DFT results

O vacancy with 2 added Cl atoms near the amorphous Al2O3/amorphous InGaZnO4 interface, 0.2 Å from interface 1 on the amorphous InGaZnO4 side by HISS (remark: one site in one model; its depth differs with its charge; not checked against measurements) => binding energy (positive if bound) relative to 2 free Cl atoms (charge +1 before and after) 3.57 eV